Simulation summary

Task: estimate the HISS + transition-state theory with r2SCAN prefactors result for an O vacancy in amorphous In-Ga-Zn oxide (In:Ga:Zn = 1:3:6) (154-atom sample no. 3) (remark: a learned potential made the glass; not checked against measurements).
Answer: log10 of the diffusivity's Arrhenius prefactor in cm²/s (charge +2, 100 to 400 °C) -0.7

Task: estimate the HISS + transition-state theory with r2SCAN prefactors result for interstitial H in amorphous In-Zn oxide (In:Zn = 2:1) (168-atom sample no. 1) (remark: a learned potential made the glass; the activation energy is too high, to judge by measurements).
Answer: log10 of the diffusivity's Arrhenius prefactor in cm²/s (charge +1, 100 to 400 °C) -0.2

Q: What does HISS + transition-state theory with r2SCAN prefactors give for an O vacancy in amorphous In-Zn oxide (In:Zn = 1:5) (150-atom sample no. 5) (remark: a learned potential made the glass; not checked against measurements)?
A: The log10 of the diffusivity's Arrhenius prefactor in cm²/s (charge +2, 100 to 400 °C) is -0.6.

Q: What does HISS + transition-state theory with r2SCAN prefactors give for interstitial hydrogen in amorphous indium gallium oxide (In:Ga = 3:1) (180-atom sample no. 5) (remark: a learned potential made the glass; the activation energy is too high, to judge by measurements)?
A: The log10 of the diffusivity's Arrhenius prefactor in cm²/s (charge +1, 100 to 400 °C) is -0.7.

Q: What does DD-PBE0 + transition-state theory with r2SCAN prefactors give for H_i in a-InGaZnO4 (quench rate 270 K/ps) (168-atom sample no. 7) (remark: a learned potential made the glass; the activation energy is too high, to judge by measurements)?
A: The log10 of the diffusivity's Arrhenius prefactor in cm²/s (charge +1, 100 to 400 °C) is -0.8.

Task: estimate the HISS + transition-state theory with r2SCAN prefactors result for H at an interstitial site in amorphous In-Sn-Zn oxide (In:Sn:Zn = 3:1:2 at. ratio) (145-atom sample no. 1) (remark: a learned potential made the glass; the activation energy is too high, to judge by measurements on In-Ga-Zn oxides).
Answer: log10 of the diffusivity's Arrhenius prefactor in cm²/s (charge +1, 100 to 400 °C) -2.7

Q: What does HSE06 (relaxed in HSE06) + transition-state theory with r2SCAN prefactors give for an O vacancy in amorphous In-Ga-Zn oxide (In:Ga:Zn = 4:1:1) (174-atom sample no. 4) (remark: a learned potential made the glass; not checked against measurements; corrected for the glass's own relaxation)?
A: The log10 of the diffusivity's Arrhenius prefactor in cm²/s (charge +2, 100 to 400 °C) is -0.1.